First-principles data

At the HSE06@PBE level, tetragonal LiInO2 (+1.2% biaxial strain in the (001) plane) shows a computed minimum direct band gap of 3.687 eV.